DFT results

Ga₃Sb₂P(010) surface in Imm2, 12.5 Å thick film
functional: DFT (PBEsol)
theoretical direct band gap: 0.383 eV

GaAlNP in Pmm2, gallium-site tin, 1 of 8 replaced
functional: PET-OMAD-S (machine-learned potential)
substitutional energy: 1.1 eV